Computed values

In6PSb2As3 (C2) by HSE -> calculated band gap 0.37 eV